Q: What does HSE06+D3(BJ) give for an interstitial H atom close to the interface of amorphous SiO2 with single-layer MoS2 (0.4 Å from interface 1 on the monolayer MoS2 side, q = +1: bonded to 1 O, q = -1: bonded to 1 S) (remark: one site in one model; this method missed its lab check)?
A: The Fermi contact coupling of 95Mo at the atom carrying the most spin, charge state 0 is 41.5 MHz.

Q: What does HSE06+D3(BJ) give for an S vacancy with added H near the interface of amorphous HfO2 on monolayer MoS2 (1.5 Å into the monolayer MoS2 from interface 1) (remark: one site in one model; the passivant doesn't stay bonded at the defect; a broken-symmetry spin state; its depth differs with its charge; this method missed its lab check)?
A: The Fermi contact coupling of 95Mo at the atom carrying the most spin, charge state 0 is 40.7 MHz.